DFT results

rev-vdW-DF2 run on hydroxylated α-Al2O3(0001), with 15.3 bridging OH per nm², band of the Al-O stretch of OH bonded to two Al (mixed with the bend of OH bonded to two Al; one mode per cell) at the reacting site after the step O-H* + (O)2HfCl2* → (O)3HfCl* + HCl (earlier: HfCl4 binds at O-H and loses Cl as HCl, then the grafted group loses Cl as HCl to another O-H), 1.4 nm² cell (remark: not checked against measurements; the product may have lower forms; less sure, as it couples to atoms that were held) finished: infrared intensity (per cell, field normal to the surface) = 14 km/mol
rev-vdW-DF2 run on hydroxylated (101) face of α-cristobalite SiO₂ with 4.9 OH nm⁻² present as single silanols, band of the bend of CH bonded to two C and Ru (mixed with the C-C stretch of CH bonded to two C and Ru; the highest in wavenumber of 5 such; 2 modes per cell) at the reacting site before the step O-Ru(C5H5)* + H2O + H2O → O-Ru(OH)* + CpH + H2O (earlier: RuCp2 binds at O-H and loses Cp as CpH), slab model with a cell area of 1.6 nm² (remark: not checked against measurements) finished: infrared intensity (per cell, field normal to the surface) = 0.7 km/mol
r2SCAN+rVV10 run on clean (2 × 1) Si(001) surface, band of the antisymmetric C-H stretch of CH3 bonded to Si (2 modes per cell) at the reacting site after the step SiH3CH3(g) → SiH2CH3* + H* (at neighbouring atoms of two dimers in one row (bare Si and bare Ge)), slab model with a cell area of 2.4 nm² (remark: not checked against measurements; the product may have lower forms) finished: infrared intensity (per cell, field normal to the surface) = 1.0 km/mol
DFT-PBEsol run on uncovered (111) face of iridium, band of the skeletal bend at N bonded to two C, Hf and Ir (mixed with the Hf-N stretch of N bonded to two C, Hf and Ir; the higher in wavenumber of 2 such; one mode per cell) at the reacting site after the step Hf(NMe2)4 → Hf(NMe2)3* + NMe2*, slab model with a cell area of 1.0 nm² (remark: not checked against measurements; the product may have lower forms) finished: infrared intensity (per cell, field normal to the surface) = 0.1 km/mol
DFT-PBEsol run on Ge(100)-(2×1) with 0.5 ML SH and 0.5 ML H (one of each on every dimer, SH all on one side of the row), band of the bend of SH bonded to Ge (the higher in wavenumber of 2 such; one mode per cell) at the reacting site before the step S-H* + HfCl4 → S-HfCl3* + HCl, slab model with a cell area of 1.3 nm² (remark: not checked against measurements) finished: infrared intensity (per cell, field normal to the surface) = 0.1 km/mol
DFT-PBEsol run on (1̄11) facet of monoclinic HfO₂ hydroxylated to 2.3 terminal and 2.3 bridging OH sites per nm², band of the Mo-O stretch of O bonded to Mo (the higher in wavenumber of 2 such; one mode per cell) at the reacting site after the step O-H* + MoOCl4 → O-MoOCl3* + HCl, slab model with a cell area of 1.3 nm² (remark: not checked against measurements; other bonds also changed, which the equation doesn't show; the product may have lower forms; rough, from few k-points) finished: infrared intensity (per cell, summed over both in-plane directions) = 40 km/mol
DFT-PBEsol run on β-Si3N4(0001) with 6.0 NH2 and 6.0 NH per nm², band of the bend of NH bonded to two Si (mixed with the bend of CH bonded to two C and Ru; 2 modes per cell) at the reacting site after the step N-H* + Ru(EtCp)(dmpd) → N-Ru(EtCp)* + Hdmpd (dmpd = 2,4-dimethylpentadienyl), 1.5 nm² cell (remark: not checked against measurements; the product may have lower forms) finished: infrared intensity (per cell, field normal to the surface) = 5.2 km/mol
DFT-PBEsol run on bare amorphous InGaZnO4, band of the antisymmetric C-H stretch of CH3 bonded to Ga (2 modes per cell) at the reacting site before the step AlMe2* → AlMe* + Me* (earlier: AlMe3 monomer dissociates at its bond to Me), 1.2 nm² cell (remark: not checked against measurements; one small patch, and a learned potential made the glass) finished: infrared intensity (per cell, field normal to the surface) = 0.1 km/mol
DFT-PBEsol run on bare Ru(0001), band of the symmetric Ru-Ti stretch of Ti bonded to two Cl and four Ru (mixed with the symmetric Ti-Cl stretch of Cl bonded to Ru and Ti; one mode per cell) at the reacting site after the step TiCl3* → TiCl2* + Cl* (earlier: TiCl4 dissociates at its bond to Cl), 1.0 nm² cell (remark: not checked against measurements; the product may have lower forms) finished: infrared intensity (per cell, field normal to the surface) = 9.3 km/mol